a collision-limit estimate on ωB97M(2)//PBE0-D3(BJ) run on gas-phase reaction InH2I → InH2 + I (remark: not checked against measurements) finished: upper bound on log10(k∞/s⁻¹) at 200 °C = -17.3, upper bound on log10(k∞/s⁻¹) at 300 °C = -11.6, upper bound on log10(k∞/s⁻¹) at 400 °C = -7.5